First-principles data

Crystal & Symmetry & Theory & Average distance between Co and its 12 nearest neighbours [Å] \\
\hline
FeCo5 & Cm & DFT (PBEsol) & 2.454 \\